Computed values

N substituting for O together with added H near the amorphous SiO₂/amorphous InGaZnO₄ interface (structural model 2), at a depth of 1.8 Å in amorphous SiO₂ from interface 1 by TASK (remark: one site in one model; one charge is only metastable; the passivant doesn't stay bonded at the defect; the same calculation in HSE06 missed its lab check) => (+3/+2) charge transition level above the a-InGaZnO₄ VBM -0.32 eV, (+2/+1) charge transition level above the a-InGaZnO₄ VBM -0.10 eV, (+2/0) charge transition level above the a-InGaZnO₄ VBM -0.33 eV, (+1/0) charge transition level above the a-InGaZnO₄ VBM -0.55 eV
V_O defect in the interface region of a-Al₂O₃ on a-InGaZnO₄, 1.5 Å from interface 1 in a-InGaZnO₄, coordinated by 1 Ga and 2 In by HISS (remark: one site in one model; a metastable level in HSE06; the glass itself may hold the carrier; the carrier is trapped on other atoms nearby; the same calculation in HSE06 missed its lab check) => (+1/0) charge transition level above the a-InGaZnO₄ VBM 3.18 eV